Simulation summary

* HfPdCuSi2 (I-4m2): HSE06 lowest optical phonon at the zone centre (negative if imaginary) 105.3 cm⁻¹
* ordered Cd0.25Mg0.75S0.75Se0.25 (R3m): sX-LDA calculated band gap 2.76 eV
* MoNb3W2 (P2/m): PBEsol elastic Debye temperature 350.4 K
* Au3Ta (P63/mmc), using the TaRh3 cell parameters: PBEsol (remark: doubtful: the average over energy may be far from the value at the Fermi level itself, and can even change the other way) density of states within about 0.2 eV of the Fermi level 0.673 states/eV per atom
* ordered Ga0.25Al0.75As0.5P0.25Sb0.25 (Pm), (001)-plane biaxial strain: +1%: HSE06 calculated band gap 0.94 eV
* H6LiNa2Rh (P-3m1), (0001)-plane biaxial strain: +0.8%: PET-MAD-S 1.6 (machine-learned potential) energy relative to the unstrained cell 0.296 meV/atom, mean in-plane stress, positive in tension 0.485 GPa
* Ba2InNi2 (R-3m), pressurized to 2 GPa: PET-OMat-S (machine-learned potential) lowest optical phonon at the zone centre (negative if imaginary) 34.07 cm⁻¹
* Ga5In2P6Sb (R3m): PET-OMAD-S (machine-learned potential) elastic constant C44 22.28 GPa, Poisson's ratio (Hill average) 0.304, Vickers hardness (empirical estimate) 4.656 GPa, longitudinal speed of sound in a polycrystal 4.866 km/s, transverse speed of sound in a polycrystal 2.581 km/s, elastic Debye temperature 303.3 K
* CGaHfMo (P-3m1): PBEsol+DMFT largest lasting moment of a d shell in the paramagnet 0.094 μB, largest instantaneous moment of a d shell 1.746 μB, mass enhancement of the quasiparticles 1.060
* AuInSn (P42/mmc): PBEsol volume 24.0 Å³/atom
* MoN3TaW (R3): PET-OMat-S (machine-learned potential) energy of formation -0.64 eV/atom
* Cu2GePd3 (Cmmm), -2% uniaxial strain parallel to [010]: SOGGA volume 13.2 Å³/atom